DD-RSH-CAM run on BN (F-43m), niobium dopant on a boron site finished: distance from the Nb atom to its nearest neighbour, N (charge +2) = 1.83 Å, displacement of the Nb atom from the lattice site (charge +2) = 0.04 Å, distance from the Nb atom to its nearest neighbour, N (charge +1) = 1.87 Å, displacement of the Nb atom from the lattice site (charge +1) = 0.03 Å, distance from the Nb atom to its nearest neighbour, N (charge 0) = 1.89 Å, displacement of the Nb atom from the lattice site (charge 0) = 0.02 Å